At the r²SCAN ΔSCF level, an added N atom (bonded to 3 Ti at 2.08 to 2.12 Å and 1 Zr at 2.10 Å; 1.3 Å outside the electrode's outer plane that the polarization points away from) at N on O's site (1.3 Å outside the electrode's outer plane that the polarization points away from) in a stack of orthorhombic Hf0.5Zr0.5O2 between TiN(111) electrodes with 5.6 more O per nm² (remark: atoms' shifts narrowly missed their lab check; one small model of the interface; the oxide has a head-to-head domain wall) shows a N 1s XPS peak position in binding energy (EF = 0, calibrated to one measured peak) of 396.68 eV and a N 1s binding energy shift with respect to the average peak position within the electrode without the defect of -0.30 eV.

At the r²SCAN+rVV10 level, initially bare rutile GeO2(110), after replacing 5.6 O per nm² by S (1.07 nm² cell) (remark: a rebuilt layer, which a real surface needn't reach; sensitive to the slab's thickness) shows a valence band maximum of the slab's upper half relative to vacuum of -7.02 eV and a lowest unoccupied state in the upper half of the slab, referenced to the vacuum level of -5.05 eV.

According to HSE06, the In(Sn)-Al(Sn) associate in rutile SnO2 (charge -1, spin 1/2, about Cs symmetry, nucleus: In with 6 O at 2.11 to 2.31 Å, part of the defect, 2.31 Å from the atom with the most spin) has a quadrupolar coupling constant CQ of ¹¹⁵In of 168 MHz, an EFG asymmetry parameter η of 0.29, a net spin within the atom's Voronoi cell of -0.004 electrons, a spin-up minus spin-down s occupation in the atom's PAW sphere of -0.002 electrons, a p contribution to the site's PAW-sphere spin magnetisation of -0.004 electrons and a d-projected spin magnetization within the atom's PAW sphere of -0.001 electrons.

At the rev-vdW-DF2 level, (CH3)3CNH2(ads) → (CH3)3CNH(ads) + H(ads) on Mo(110) at a C6H6 precoverage of 1.7 nm⁻² (1.75 nm² cell) (remark: this method missed its lab check on clean surfaces' barriers; any barrier to entering the layer is left out) shows a transition-state energy referenced to the vapor-phase reactant of -0.43 eV.

According to LAK on r²SCAN geometries, an O atom (bonded to 3 Ga; 2.76 Å from the defect) at interstitial H (charge +1; as a hydroxyl; nearest metals Ga at 2.4 Å, Zn at 2.5 Å, Zn at 2.6 Å, Zn at 2.8 Å and Ga at 2.9 Å) in a-GaZnO (Ga:Zn = 1:2) (remark: such values missed their lab check; a learned potential made the glass; includes a lasting rearrangement of the glass) has a ¹⁷O NMR quadrupolar coupling parameter C_Q of 5.22 MHz.

According to PBE0-D3(BJ)//ωB97X-D3(BJ), the gas-phase reaction (EtCp)Rh(CO)₂ + HCl → RhCl(CO)2 + EtCpH (EtCpH: 1-ethylcyclopentadiene) (remark: the same calculation in ωB97M-V missed its lab check on transition metals' reaction enthalpies) has an enthalpy change of the reaction at 298 K of 98.3 kJ mol⁻¹.

At the ωB97X-D3(BJ) level, the entrance-channel complex of the gas-phase Al(CH3)3 + PH3 → Al(CH3)2(PH2) + CH4 protolysis (singlet) shows an Al-C internuclear distance for the bond broken in going from reactants to products of 1.97 angstrom, a Mayer bond order for the aluminum–carbon bond that undergoes cleavage in the reaction of 1.03, a H-P internuclear distance for the bond broken in going from reactants to products of 1.41 angstrom, a Mayer bond order for the hydrogen–phosphorus bond that undergoes cleavage in the reaction of 0.96, an Al–P distance (bond formed in the reaction) of 2.56 angstrom and an Al–P Mayer BO (bond made in the reaction) of 0.39.

At the RPBE//r²SCAN+rVV10 level, the reaction MeOH → OMe* + H* (dissociative adsorption) on bare (10-10) surface of wurtzite ZnO (1.34 nm² cell) (remark: not checked against measurements) shows an E_ads before reaction (negative = bound) of -0.70 eV, an E_rxn (product vs. separated reactants) of -0.32 eV and a reaction energy at the most stable site found, from separated reactants to product of -0.69 eV.

According to DD-RSH-CAM, Mn on Al's site in In3AlAs4 in P-43m (an ordered alloy) (remark: a further charge may be stable; this method missed its lab check) has a max. stable charge state q of 0.00 e and a lowest charge state that is stable of -1 e.

At the r²SCAN + transition-state theory level, F on O's site in amorphous In-Ga-Zn oxide (In:Ga:Zn = 10:1:1) (mean over sites) (remark: a learned potential made the glass; not checked against measurements; a lower hop is often missed; one hop doesn't show how mobile it is) shows a log10 of the F hopping rate in s⁻¹ over the lowest barrier, charge state +1, at 100 °C of -9.2, a log10 of the F hopping rate in s⁻¹ over the lowest barrier, charge state +1, at 250 °C of -2.7 and a log10 of the F hopping rate in s⁻¹ over the lowest barrier, charge state +1, at 400 °C of 0.9.

According to r²SCAN, TiSi2 in P6222 (C40 structure, in tension along [0001], other stresses relaxed) (remark: past the first instability in r2SCAN) has a tensile Cauchy stress σ at a strain of 12.5% of 31.7 GPa, a tensile Cauchy stress σ at a strain of 15% of 34.1 GPa, a tensile Cauchy stress σ at a strain of 17.5% of 35.3 GPa, a tensile Cauchy stress σ at a strain of 20% of 35.5 GPa, a tensile Cauchy stress σ at a strain of 22.5% of 35.0 GPa and a tensile Cauchy stress σ at a strain of 25% of 33.6 GPa.

According to RPBE//rev-vdW-DF2, Ir(CH2CHCH2)3* → Ir(CH2CHCH2)2* + CH2CHCH2* on Ir(111) precovered with 7.4 O atoms/nm² (1.61 nm² cell) (remark: any barrier to entering the layer is left out) has a transition-state energy referenced to the vapor-phase reactant of 0.90 eV.

According to RPBE//rev-vdW-DF2, the conversion of N2H4* and I* to NH2NH* and HI* on the mixed Mo–N termination of β-Mo2N(001) has an activation barrier with respect to the separately adsorbed reactants of 1.86 eV.

At the r²SCAN level, interfacial Zr in the Rh(111)/Si3N4(0001) coincidence interface (beta polymorph of Si3N4) (substituting for Rh 0.3 Å from the interface plane, one solute atom per 1.56 nm², matched at 25:3 surface cells, rotated by 30°, Si3N4 strained by 2% and 2%) (remark: not checked against measurements; an idealized interface, with no sites tried inside the Si3N4) shows a solute binding energy relative to a substitutional site in bulk Rh, negative if bound of -0.79 eV.

According to B3LYP-D4/C-PCM, the third transition state in the aqueous cleavage of the B-N bond of B(NH2)2-NHB(NH2)2 (a cluster model of boron nitride) by water (helped by H3PO4) (3 further explicit waters, etchant at 1 mol/L, associative path; at this point: H transfer) has a B–N distance to the leaving group of 1.538 angstrom and an imaginary frequency (absolute value) of 1040 cm^-1.

According to r²SCAN+rVV10, non-centrosymmetric orthorhombic Pca21 ZrO2 co-substituted with N on 1.56% of the anion positions and Cl on 1.56% of the anion positions (stress-free, Zr32O62NCl cell, uniform polarization reversal through the tetragonal structure) (remark: not checked against measurements) has a ΔEsw (switching barrier) of 48.4 meV per formula unit, an energy of the polarization-reversed state with respect to the starting state, for a fixed dopant arrangement of 3.6 meV per formula unit and a spontaneous polarisation along c, taken as half the switched charge of 52.4 μC/cm2.

According to DD-PBE0 on HSE06 geometries, In on Ga's site next to Zn on Ga's site in beta-Ga2O3 in C2/m (charge 0, spin 1/2, on the Ga site with 4 O at a mean 1.84 Å and the Ga site with 6 O at a mean 2.00 Å, about Cs symmetry, nucleus: Ga with 4 O at 1.83 to 1.87 Å, 4.44 Å from the atom with the most spin, mean of 2 alike) has a net spin within the atom's Voronoi cell of 0.001 electrons.

At the r²SCAN level, the W vacancy on Si/W-terminated C11b WSi2(110) (ideal cut) (remark: not checked against measurements; may not be converged with the cell's size; this ideal face wouldn't be stable in equilibrium) shows a ν0 across [-110] from the Vineyard formula of 20 THz and an imaginary frequency at the top of the migration barrier across [-110], given as a positive number of 2.7 THz.

At the LAK on r²SCAN geometries level, a Ga atom (bonded to 4 O; 3.58 Å from the defect) at an O vacancy holding two H (charge 0; as two H on metals; the missing O was bonded to 1 In and 2 Ga; nearest metals Ga at 1.6 Å, Ga at 2.1 Å, In at 2.4 Å, Ga at 3.2 Å and Ga at 3.6 Å) in amorphous In-Ga oxide (In:Ga = 1:5) (remark: such values missed their lab check; a learned potential made the glass) shows a nuclear quadrupole coupling constant C_Q of ⁷¹Ga of 21.7 MHz.

According to PBEsol ΔSCF on r²SCAN+rVV10 geometries, a surface Ti atom (bonded to 5 O, and to F of the adsorbate; 1.7 Å below the adsorbate-free surface's top heavy atom; Ti-O 1.89 to 2.03 Å, Ti-adsorbate F 2.07 Å) beside intact adsorbed MoF6 on hydroxylated anatase TiO2 (001) facet with 4.7 singly coordinated OH groups per nm² (coverage 0.78 per nm²) (remark: its lab check passed, but had no case like this; the real surface's full reconstruction is left out; at best metastable, as a reacted form is lower; less sure for a transition metal in a compound) has a Ti 2p3/2 core-level shift with respect to the substrate line of 0.28 eV.

At the r²SCAN level, an O atom (bonded to 2 In and 2 Ga at 1.88 to 2.46 Å) in a-InGaO (In:Ga = 2:1) (defect-free, quenched sample 7) (remark: such values missed their lab check; a learned potential made the glass) shows a ¹⁷O NMR quadrupolar coupling parameter C_Q of 3.59 MHz and an EFG asymmetry parameter η of 0.85.

At the optB88-vdW//rev-vdW-DF2 level, dmap adsorbed on Ni/Si-terminated NiSi(111) precovered with 13.0 Si per nm² (1.54 nm² cell, dmap: 1-dimethylamino-2-propoxide) (remark: the same calculation in rev-vdW-DF2 missed its lab check on clean surfaces; the search may have missed a lower arrangement of the layer) shows a ΔEf [CH4(g)/H2O(g)/NH3(g)/H2(g) reference] of 2.64 eV.

At the r²SCAN level, substitutional Si on the C site at a pure-edge threading dislocation (b = a) in SiC in P63mc (4H polytype, Burgers vector 1/3⟨11-20⟩, line along [0001], glide plane (1-100), lowest core structure found, one defect per 10.1 Å of line) (remark: this method missed its lab check in Si; the clean core has a lower form, which was corrected for; may not be converged with the cell's size; a better reconstructed core would probably bind less) shows a dislocation binding energy of the defect with charge 0, positive if attractive of 5.67 eV and a dislocation binding energy of the defect with charge +1, positive if attractive of 6.47 eV.

According to ωB97M-V//r²SCAN+rVV10, SiHMe3 adsorbed on fluorinated bixbyite Y2O3(111), with 3.1 bridging F per nm² (coverage 0.52 per nm², intact) (remark: not checked against measurements) has an adsorption energy, defined as E(adsorbate/surface) − E(surface) − E(free adsorbate) of -0.90 eV.

At the LAK on r²SCAN geometries level, a Ga atom (neighbours O at 1.84, 1.89 and 1.91 Å; nearest metal Ga at 2.76 Å; 1.7 Å from the defect) with the most spin in its sphere at an O vacancy (charge +1; the missing O was bonded to 1 Ga and 3 Zn; nearest metals Ga at 1.7 Å, Zn at 2.0 Å, Zn at 2.6 Å, Zn at 2.8 Å and Ga at 3.2 Å) in a-GaZnO (Ga:Zn = 1:5) (remark: a learned potential made the glass; this form is never the stable one in HSE06) shows a s-like net spin within the atom's PAW radius of 0.106 electrons, a p spin population ρp inside the atom's PAW sphere of 0.112 electrons and a local d spin magnetization in the PAW sphere of 0.004 electrons.

According to RPBE on r²SCAN geometries, a Pd(i) center in WC in P-6m2 (remark: not checked against measurements) has a Pd defect formation energy (reference: elemental bulk Pd) of 11.17 eV.

According to r²SCAN, polar orthorhombic (Pca21) HfO2 with Sc on 6.25% of the cation sites and P on 6.25% of the cation sites (stress-free, one quasi-random Hf28Sc2P2O64 cell, uniform polarization reversal through the tetragonal structure) (remark: not checked against measurements; the tetragonal structure is distorted) has a ΔEsw (switching barrier) of 26.9 meV per formula unit, an energy of the polarization-reversed state with respect to the starting state, for a fixed dopant arrangement of 25.4 meV per formula unit and a spontaneous polarisation along c, taken as half the switched charge of 37.9 μC/cm2.

At the r²SCAN molecular dynamics level, a recoiling Al atom in AlAs in F-43m (bonded to 4 As, 144-atom cell at 0 K, kicked along [0.27 -0.77 1], 48° from pointing at a bonded neighbour, on a line that passes 1.0 Å from the Al atom 3.9 Å ahead) (remark: not checked against measurements; from the kinematics of one head-on collision with a free atom) shows a kinematic threshold energy Eth of incident H ions for any lasting lattice damage of 74.9 eV, a kinematic threshold energy Eth of incident He ions for any lasting lattice damage of 23.1 eV, a kinematic threshold energy Eth of incident B ions for any lasting lattice damage of 12.7 eV, a kinematic threshold energy Eth of incident F ions for any lasting lattice damage of 10.7 eV, a kinematic threshold energy Eth of incident Ar ions for any lasting lattice damage of 10.8 eV and a kinematic threshold energy Eth of incident As ions for any lasting lattice damage of 13.4 eV.

At the ωB97X-D3(BJ) level, the first-order saddle point on the gas-phase protolysis pathway from SiF3CH3 + HF to SiF4 + CH4 (singlet path) shows a d(H–C) of the forming bond of 1.33 angstrom and a H–C Mayer bond order (forming bond) of 0.43.

At the binary-encounter-Bethe (BEB) theory on Hartree-Fock orbitals with an ωB97M-V threshold level, gaseous Mg(OAc) (name: (acetato)magnesium) (remark: this method missed its lab check) shows a peak total electron-impact ionisation cross-section of 9.45 Å².

At the optB88-vdW//rev-vdW-DF2 level, the reaction Pt(CH2CHCH2)2* → Pt(CH2CHCH2)* + CH2CHCH2* on Si-terminated PtSi(011) (axes b < a < c) precovered with 5.7 I per nm² (1.58 nm² cell) (remark: the same calculation in rev-vdW-DF2 missed its lab check on clean surfaces' barriers; the surface itself rearranges; the layer rearranges into a higher form than its reference, and a lower one may exist; an adsorbed state may be short-lived) shows a forward activation barrier from the adsorbed reactant of 0.21 eV.

According to PBEsol on rescaled r²SCAN geometries, an unsupported Ø 0.6 nm nanowire with [2-1-10] axial orientation, made of IrAl3 in P63/mmc (8 atoms per repeat, as Al6Ir2) (remark: not checked against measurements) has an energy ΔE above the bulk crystalline phase (T = 0 K) of 1.295 eV atom⁻¹ and an effective surface energy γ_eff at 0 K (excess energy per nominal area) of 2.05 J m-2.